Calculations on a neutral Zr vacancy (V_Zr) (site 1 of 3) in Zr5CN4 in Immm, No. 71 (30-atom cell, from the pure elements) with MACE-MPA-0 (machine-learned potential) yield a formation energy of 3.4 eV. Calculations on a neutral W-on-Mo antisite in WMoAl2 in P4mm (32-atom cell, from the pure elements) with DFT-LDA (remark: doubtful: it includes the strain energy of another functional's geometry) yield a formation energy of 0.2 eV. Calculations on neutral antisite Zn on the W sublattice (Zn_W) in WRu2Zn in Fm-3m, No. 225 (32-atom cell, from the pure elements) with r2SCAN meta-GGA yield a formation energy of 0.8 eV. With r2SCAN meta-GGA, we obtain for the (010) facet of Co2Pt2NiAl in C2/m, No. 12 (5.5 Å film) a mean distance to the nearest neighbour of 2.466 Å, a distance between the film's outermost nuclei of 3.730 Å and a shortest distance between two atoms of 2.410 Å. Calculations on a (101)-oriented slab of Sc2O (about 12 Å thick, with Ga for the outermost Sc) with DFT (PBEsol) yield a calculated band gap of 0.0 eV. Calculations on a neutral Te-on-Se antisite (site 2 of 4) in a sheet of Hf2PtSe4Te2 (27-atom cell) with r2SCAN meta-GGA yield an electron affinity of 4.6 eV. Calculations on the (110) facet of Mg2MnGaN4 in Pmn21, No. 31 (8.5 Å film) with DFT (PBEsol) yield a surface energy of 1.3 J/m2. Calculations on Ga substituting for Sb in NbSiSb in P4/nmm (1 in 8) with MS-B86bl yield a density of states within about 0.4 eV of the Fermi level of 0.248 states/eV per atom. With HSE06 hybrid DFT, we obtain for neutral antisite Ca on the Zn sublattice (Ca_Zn) in Ca2Pt4ZnSi3 in P-4m2, No. 115 (40-atom cell, from the pure elements) (remark: doubtful: it includes the strain energy of another functional's geometry) a formation energy of 0.7 eV. Calculations on a neutral Ti vacancy (V_Ti) (next to 8 Ir, 2 Nb and 2 Ti) in Ti5NbIr6 in Immm, No. 71 (24-atom cell, from the pure elements) with DFT (PBEsol) yield a formation energy of 3.5 eV. Calculations on W substituting for Zr (site 1 of 4) in HfZr4MoN6 in P3m1 (1 in 16) with HSE06 hybrid DFT yield a substitution energy of 2.7 eV. Calculations on La2Co3CuAs4 in P-4m2, No. 115 with r2SCAN+rVV10 (remark: doubtful: it includes the strain energy of another functional's geometry) yield a formation energy of -0.8 eV/atom. Calculations on Rb2CdO2 in Pbcn, No. 60 with r2SCAN meta-GGA yield a volume of 21 Å³/atom. Calculations on MnAl5 in P-62m, No. 189 with PET-OMat-S (machine-learned potential) yield a volume of 14 Å³/atom. Calculations on Cd4ZnS4Te in R3m with HSE06 hybrid DFT yield a calculated widest gap near the Fermi level of 0.566 eV and a calculated gap between filled and empty levels of 0.566 eV. With HSE06 hybrid DFT, we obtain for a neutral native vanadium interstitial in Ag3VS3Se in R3m, No. 160 (32-atom cell) (remark: doubtful) a calculated widest gap near the Fermi level of 0.938 eV.